First-principles data

trigonal CdHgZnSe₃ (space group No. 156), Cu at the Zn position (CuZn) (site 1 of 2), 1-in-6 replacement by LDA (remark: doubtful: the moment doesn't fit the electron count, so bands are partly filled on this k-mesh) => calculated energy gap between occupied and unoccupied states 0.000 eV
YScN2 (space group R3m), As substituting for N (site 8 of 8), 1 in 24 by SG4 => calculated energy gap between occupied and unoccupied states 0.000 eV
In8N3As5 (space group Pmm2) by PBEsol => calculated energy gap between occupied and unoccupied states 0.000 eV
WMo3S6Te2 (space group P3m1), Fe substituting for Mo (site 3 of 3), 16.7% Fe by r2SCAN => calculated energy gap between occupied and unoccupied states 0.000 eV